First-principles data

compound	symmetry	theory	bulk elastic modulus [GPa]
La6Al2CO	Fm-3m	PET-OMAD-S (machine-learned potential)	60